Ac4NiPdO8 [Cmmm] by r2SCAN+U -> magnetic moment 0.00 μB per atom
Ag2MnSnSe4 [I-4] by r2SCAN -> magnetic moment 0.00 μB per atom
Ra3AsI3 [R3c] by r2SCAN+rVV10 -> magnetic moment 0.00 μB per atom
NaCo3CrS5 [R3m] by r2SCAN -> magnetic moment 0.00 μB per atom
Hf2S3 [C2/m] by r2SCAN -> magnetic moment 0.00 μB per atom
Fe2OBr4 [C2/m] by r2SCAN+U+rVV10 -> magnetic moment 0.00 μB per atom
Fe2GaAl [Fm-3m] by PBEsol -> magnetic moment 0.33 μB per atom
U4Rh7Sb6 [Im-3m] by PBE -> magnetic moment 0.60 μB per atom
Sr2BiAlO6 [R-3] by r2SCAN -> magnetic moment 0.00 μB per atom
CoRh3C [Pm-3m] by r2SCAN -> magnetic moment 0.00 μB per atom
ferrous metasilicate bridgmanite by r2SCAN -> magnetic moment 0.00 μB per atom
Be5(BF4)2F8 [C2] by r2SCAN -> magnetic moment 0.00 μB per atom
CoNiPt2 [P4/mmm] by r2SCAN+rVV10 -> magnetic moment 0.95 μB per atom
Rh2SbTe2 [P6_3/mmc] by r2SCAN+rVV10 -> magnetic moment 0.00 μB per atom
CsMnWCl7 [P4_2/mmc] by r2SCAN+rVV10 -> magnetic moment 0.00 μB per atom
V6PdSi [Pm-3] by r2SCAN -> magnetic moment 0.30 μB per atom
CsKSe [Pnma] by r2SCAN+rVV10 -> magnetic moment 0.00 μB per atom
CsSnF3 [R3m] by PBE -> magnetic moment 0.00 μB per atom
CsLiMgI4 [I222] by r2SCAN -> magnetic moment 0.00 μB per atom
Hg2Mo2O7 [P-1] by r2SCANh -> magnetic moment 0.00 μB per atom
Li2Mg2Mn3As4 [I-42m] by r2SCAN -> magnetic moment 0.00 μB per atom
KCa2CuO2Cl3 [P4/nmm] by r2SCAN -> magnetic moment 0.00 μB per atom
NeCs2SiF6 [Fm-3m] by r2SCAN0 -> magnetic moment 0.00 μB per atom
Rb2Co2O5 [Fdd2] by r2SCAN+U -> magnetic moment 0.00 μB per atom
MgMnF4 [I4_1md] by r2SCAN -> magnetic moment 0.00 μB per atom
MnSiF6 [P-31c] by r2SCAN+U (remark: the magnetic order is undecided) -> magnetic moment 0.00 μB per atom
rock salt yttrium monosulfide by r2SCAN+D4 -> magnetic moment 0.00 μB per atom
FeCo3 [Fm-3m] by PBE -> magnetic moment 1.99 μB per atom
Cr3Rh3SiP2 [P-62m] by PBE -> magnetic moment 0.00 μB per atom
Cu2Te [P6/mmm] by r2SCAN -> magnetic moment 0.00 μB per atom
Fe6OF11 [Amm2] by r2SCAN+U -> magnetic moment 0.06 μB per atom
Sr2MgF6 [I4/mmm] by HSE06 -> magnetic moment 0.00 μB per atom